orthorhombic RuNi (space group #59); HISS; calculated band-gap energy: 0.00 eV
monoclinic Ag3NbS2TeSe (space group #8), ε_biax = -1% in the (001) plane; PBEsol; low-frequency dielectric constant: 6.8
rhombohedral WMo (space group #146); LAK; DOS within ~0.2 eV of EF: 0.347 states/eV per atom
trigonal Hf4In2CO (space group #164), same cell size and shape as Ti4In2CO; HSE06; DOS within ~0.2 eV of EF: 0.346 states/eV per atom
tetragonal Ga2Te5 (space group #87), ε_biax = -2.4% in the (001) plane; r²SCAN; out-of-plane strain ε⊥ for the (001) orientation: 0.729 %
MgCd3SeTe3 (space group P3m1); PET-MAD-S 1.6 (machine-learned potential); polycrystalline shear modulus in the Voigt-Reuss-Hill approximation: 10.96 GPa; VRH-averaged elastic modulus E: 30.05 GPa; stiffness matrix element C11: 53.74 GPa; stiffness matrix element C12: 32.21 GPa; stiffness matrix element C13: 27.88 GPa; stiffness matrix element C33: 64.59 GPa
tetragonal BaWO4; HSE06; calculated band-gap energy: 6.34 eV
tetragonal Rb2Ca2H4ClF (space group #139); PET-MAD-S 1.6 (machine-learned potential); bulk modulus K: 28 GPa